Computed values

Task: estimate the r²SCAN+rVV10 and r²SCAN result for GaAlTe2 (P-6m2) (remark: signs depend on the cell's orientation).
Answer: piezoelectric constant e22 0.11 C m⁻²